{"compound": "Cl3 Fe1 K1", "space_group": "Pnma", "method": "r2SCAN+U", "rms displacement at 298 K (Cl, a) [Å]": 0.133, "rms displacement at 298 K (Cl, b) [Å]": 0.125, "rms displacement at 298 K (Cl, c) [Å]": 0.126}
{"compound": "Nb1 P1 V1", "space_group": "Pnma", "method": "r²SCAN", "percent change of axes for 1 percent of volume (a)": 0.30, "percent change of axes for 1 percent of volume (b)": 0.36, "percent change of axes for 1 percent of volume (c)": 0.33}
{"compound": "rhombohedral HoOF", "system": "at a temperature of 600 K", "method": "r²SCAN", "frequency below which heat is carried (50%) [cm-1]": 71, "frequency below which heat is carried (90%) [cm-1]": 215}
{"compound": "Li4Sr3Ge2N6", "space_group": "C2/m", "system": "at 600 K", "method": "r²SCAN", "lattice thermal conductivity (a) [W/(m K)]": 1.6, "lattice thermal conductivity (b) [W/(m K)]": 1.3, "lattice thermal conductivity (c) [W/(m K)]": 1.6}